Relaxed structures from a DFT study of the reaction AlCH3(g) → AlCH3* (adsorption of a growth species) on clean InN(000-1)-2×2 with In adatoms

They can include metastable forms and reference structures, such as a clean host or a free molecule. Learned potentials proposed many of the starting structures, and made any amorphous part.

A slab (H18In51N51), relaxed in r2SCAN+rVV10 with the first 45 atoms held:
120
Lattice="12.2549 0 0 -6.1275 10.6131 0 0 0 27.5" pbc="T T F"
H 3.659 0.852 6
H 9.687 2.743 6
H -1.092 3.481 6
H -2.468 4.389 6
H 3.56 6.281 6
H 5.036 7.019 6
H 3.659 7.927 6
H -2.567 9.818 6
H -1.092 10.556 6
N 4.085 0 6.337
N -2.042 3.538 6.337
N 4.085 7.075 6.337
H 10.213 0 6.707
H 1.021 1.769 6.707
H 7.149 1.769 6.707
H 4.085 3.538 6.707
H 1.021 5.307 6.707
H 7.149 5.307 6.707
H -2.043 7.075 6.707
H -5.106 8.844 6.707
H 1.021 8.844 6.707
In 4.085 0 8.457
In 10.213 0 8.457
In 1.021 1.769 8.457
In 7.149 1.769 8.457
In -2.042 3.538 8.457
In 4.085 3.538 8.457
In 1.021 5.307 8.457
In 7.149 5.307 8.457
In -2.043 7.075 8.457
In 4.085 7.075 8.457
In -5.106 8.844 8.457
In 1.021 8.844 8.457
N 2.042 0 9.145
N 8.17 0 9.145
N -1.021 1.769 9.145
N 5.106 1.769 9.145
N 2.042 3.538 9.145
N 8.17 3.538 9.145
N -1.021 5.307 9.145
N 5.106 5.307 9.145
N -4.085 7.075 9.145
N 2.042 7.075 9.145
N -1.021 8.844 9.145
N 5.106 8.844 9.145
In 8.175 0.009 11.298
In 5.104 1.765 11.292
In 11.22 1.771 11.313
In 2.048 3.547 11.298
In 8.179 3.527 11.313
In -1.024 5.302 11.292
In 5.092 5.309 11.313
In -4.08 7.084 11.298
In 2.052 7.065 11.313
In -1.035 8.847 11.313
In 5.104 8.84 11.292
In -4.076 10.602 11.313
N 1.02 1.767 11.945
N 7.147 5.304 11.946
N 1.02 8.842 11.945
N 4.092 0.013 12.029
N 7.133 1.769 12.02
N 4.093 3.524 12.019
N -2.035 3.55 12.029
N 1.005 5.307 12.02
N -2.034 7.061 12.02
N 4.092 7.088 12.029
N 7.133 8.845 12.02
N 4.093 10.599 12.02
In 1.021 1.768 14.083
In 7.149 5.306 14.084
In 1.021 8.844 14.083
In 4.107 0.037 14.195
In 7.105 1.769 14.186
In 4.107 3.5 14.186
In -2.021 3.575 14.195
In 0.977 5.306 14.186
In -2.021 7.037 14.186
In 4.107 7.113 14.195
In 7.105 8.844 14.186
In 4.106 10.575 14.186
N 2.04 0.002 14.771
N -1.019 1.767 14.771
N 2.041 3.535 14.769
N 8.167 3.539 14.771
N 5.109 5.305 14.77
N 2.04 7.077 14.77
N 8.168 7.073 14.769
N -1.019 8.843 14.771
N 2.041 10.61 14.769
N 5.107 1.769 15.104
N -1.021 5.307 15.104
N 5.107 8.845 15.104
In 1.978 0.109 16.91
In -0.895 1.767 16.91
In 1.979 3.427 16.908
In 8.105 3.647 16.91
In 5.233 5.305 16.91
In 8.106 6.965 16.909
In 1.978 7.184 16.91
In -0.894 8.843 16.91
In 1.979 10.503 16.908
In 5.106 1.768 17.401
In -1.022 5.306 17.401
In 5.106 8.844 17.4
N 1.021 1.769 17.692
N 7.149 5.307 17.692
N 1.021 8.844 17.692
N 10.136 0.131 17.761
N 7.3 1.768 17.76
N 10.136 3.405 17.759
N 4.009 3.668 17.76
N 1.173 5.306 17.76
N 4.009 6.943 17.76
N -2.119 7.206 17.761
N -4.955 8.843 17.761
N -2.119 10.481 17.759
In 9.191 1.768 18.905
In 3.063 5.306 18.905
In -3.064 8.844 18.905

A slab (AlCH21In51N51), relaxed in r2SCAN+rVV10 with the first 45 atoms held:
125
Lattice="12.2549 0 0 -6.1275 10.6131 0 0 0 27.5" pbc="T T F"
H 3.659 0.852 6
H 9.687 2.743 6
H -1.092 3.481 6
H -2.468 4.389 6
H 3.56 6.281 6
H 5.036 7.019 6
H 3.659 7.927 6
H -2.567 9.818 6
H -1.092 10.556 6
N 4.085 0 6.337
N -2.042 3.538 6.337
N 4.085 7.075 6.337
H 10.213 0 6.707
H 1.021 1.769 6.707
H 7.149 1.769 6.707
H 4.085 3.538 6.707
H 1.021 5.307 6.707
H 7.149 5.307 6.707
H -2.043 7.075 6.707
H -5.106 8.844 6.707
H 1.021 8.844 6.707
In 4.085 0 8.457
In 10.213 0 8.457
In 1.021 1.769 8.457
In 7.149 1.769 8.457
In -2.042 3.538 8.457
In 4.085 3.538 8.457
In 1.021 5.307 8.457
In 7.149 5.307 8.457
In -2.043 7.075 8.457
In 4.085 7.075 8.457
In -5.106 8.844 8.457
In 1.021 8.844 8.457
N 2.042 0 9.145
N 8.17 0 9.145
N -1.021 1.769 9.145
N 5.106 1.769 9.145
N 2.042 3.538 9.145
N 8.17 3.538 9.145
N -1.021 5.307 9.145
N 5.106 5.307 9.145
N -4.085 7.075 9.145
N 2.042 7.075 9.145
N -1.021 8.844 9.145
N 5.106 8.844 9.145
In 8.184 0 11.287
In -1.014 1.767 11.316
In 5.094 1.763 11.288
In 2.043 3.548 11.298
In 8.186 3.535 11.304
In -1.006 5.31 11.298
In 5.081 5.312 11.308
In -4.082 7.087 11.288
In 2.041 7.061 11.323
In -1.036 8.831 11.31
In 5.106 8.849 11.297
In -4.095 10.606 11.318
N 7.14 5.308 11.933
N 1.032 1.778 12.003
N 7.138 1.767 11.973
N -2.024 3.548 11.997
N 4.089 3.525 12.022
N -2.049 7.052 12.036
N 4.088 7.097 12.013
N 1.018 8.848 11.958
N 7.135 8.836 12.042
N -2.045 10.611 11.989
N 4.094 10.609 12.036
N 1.014 5.298 12.066
In 7.117 1.752 14.112
In -1.97 3.585 14.142
In 7.111 5.322 14.059
In 1.018 8.856 14.099
In -2.051 10.591 14.135
In 10.243 0 14.206
In 1.072 1.822 14.16
In 4.088 3.509 14.185
In -2.056 7.003 14.205
In 4.089 7.156 14.17
In 7.1 8.825 14.212
In 1.019 5.287 14.257
N 8.183 3.545 14.657
N 8.165 0.026 14.822
N -0.993 1.794 14.803
N 5.083 5.334 14.751
N 2.038 7.102 14.776
N -1.034 8.81 14.755
N -4.095 10.603 14.777
N 8.132 7.03 14.881
N 5.111 1.714 14.952
N 2.097 3.551 14.973
N -1.017 5.302 15.099
N 5.101 8.877 15.093
In 8.247 3.658 16.735
In 1.943 0.088 16.91
In -0.821 1.853 16.939
In 4.992 5.434 16.87
In 2.002 7.192 16.921
In -0.929 8.757 16.886
In 8.009 6.877 17.027
In 1.952 10.551 16.963
In 5.024 1.589 17.128
In 2.184 3.541 17.216
In -0.928 5.326 17.396
In 5.059 8.889 17.383
N 1.107 1.81 17.709
N 6.985 5.102 17.691
N 0.987 8.874 17.679
N -2.147 10.398 17.696
N 10.111 0.239 17.766
N 4.416 3.539 17.848
N 10.157 3.467 17.757
N 1.21 5.382 17.845
N -2.181 7.146 17.783
N 3.981 7.06 17.813
N -4.992 8.812 17.788
N 7.194 2.063 17.931
Al 6.172 3.672 18.715
In 9.207 1.868 18.922
In -3.079 8.827 18.91
In 2.794 5.928 19.549
C 6.316 3.709 20.664
H 7.358 3.791 20.996
H 5.894 2.812 21.125
H 5.787 4.569 21.088

A slab (AlCH21In51N51), relaxed in r2SCAN+rVV10 with the first 45 atoms held:
125
Lattice="12.2549 0 0 -6.1275 10.6131 0 0 0 27.5" pbc="T T F"
H 3.659 0.852 6
H 9.687 2.743 6
H -1.092 3.481 6
H -2.468 4.389 6
H 3.56 6.281 6
H 5.036 7.019 6
H 3.659 7.927 6
H -2.567 9.818 6
H -1.092 10.556 6
N 4.085 0 6.337
N -2.042 3.538 6.337
N 4.085 7.075 6.337
H 10.213 0 6.707
H 1.021 1.769 6.707
H 7.149 1.769 6.707
H 4.085 3.538 6.707
H 1.021 5.307 6.707
H 7.149 5.307 6.707
H -2.043 7.075 6.707
H -5.106 8.844 6.707
H 1.021 8.844 6.707
In 4.085 0 8.457
In 10.213 0 8.457
In 1.021 1.769 8.457
In 7.149 1.769 8.457
In -2.042 3.538 8.457
In 4.085 3.538 8.457
In 1.021 5.307 8.457
In 7.149 5.307 8.457
In -2.043 7.075 8.457
In 4.085 7.075 8.457
In -5.106 8.844 8.457
In 1.021 8.844 8.457
N 2.042 0 9.145
N 8.17 0 9.145
N -1.021 1.769 9.145
N 5.106 1.769 9.145
N 2.042 3.538 9.145
N 8.17 3.538 9.145
N -1.021 5.307 9.145
N 5.106 5.307 9.145
N -4.085 7.075 9.145
N 2.042 7.075 9.145
N -1.021 8.844 9.145
N 5.106 8.844 9.145
In 8.165 0.011 11.29
In 5.088 1.777 11.299
In 11.223 1.785 11.301
In 2.056 3.54 11.308
In 8.172 3.548 11.317
In -1.032 5.301 11.297
In 5.093 5.305 11.312
In -4.074 7.067 11.304
In 2.054 7.054 11.308
In -1.036 8.844 11.302
In 5.11 8.833 11.289
In -4.062 10.611 11.311
N 1.02 8.834 11.933
N 4.107 0.005 12.045
N 1.015 1.762 11.958
N 7.128 1.781 11.987
N -2.044 3.546 12.046
N 0.999 5.3 12.003
N 7.132 5.31 12.003
N -2.028 7.069 12.041
N 4.093 7.084 12.03
N -5.105 8.844 11.98
N 4.093 10.606 11.972
N 4.096 3.536 12.066
In 1.011 1.759 14.099
In 7.071 1.809 14.134
In -5.083 8.848 14.126
In 1.026 8.804 14.059
In 4.114 10.595 14.112
In 4.154 0.024 14.214
In -2.058 3.564 14.215
In 0.949 5.27 14.161
In 7.077 5.324 14.16
In -2.002 7.043 14.213
In 4.108 7.093 14.193
In 4.103 3.546 14.256
N 8.156 0.009 14.655
N 2.028 7.041 14.75
N 2.076 0.005 14.755
N 11.213 1.751 14.826
N 2.02 3.521 14.773
N 8.131 3.549 14.803
N -4.072 7.072 14.775
N -0.963 8.833 14.883
N 5.153 8.876 14.95
N 5.067 5.346 14.974
N 5.108 1.776 15.098
N -1.045 5.287 15.093
In 8.026 0.009 16.733
In 2.069 0.122 16.886
In 1.959 3.445 16.918
In 7.994 3.668 16.939
In 1.987 6.912 16.87
In 8.142 6.947 16.909
In -0.925 1.718 16.966
In -0.77 8.804 17.029
In 5.303 8.863 17.126
In 5.032 5.427 17.216
In 5.042 1.84 17.395
In -1.038 5.243 17.383
N 1.012 1.725 17.678
N 7.069 5.361 17.708
N 1.281 8.806 17.689
N -4.869 8.861 17.696
N 7.236 1.756 17.758
N 10.055 3.33 17.764
N 3.923 3.663 17.844
N 1.085 5.224 17.813
N -2.074 7.19 17.788
N 3.917 7.361 17.845
N -2.036 10.458 17.782
N 3.807 10.507 17.928
Al 2.926 8.817 18.712
In 9.095 1.734 18.924
In -3.043 8.839 18.911
In 2.657 4.76 19.547
C 2.824 8.925 20.661
H 2.231 9.787 20.991
H 2.348 8.038 21.089
H 3.814 9.013 21.119
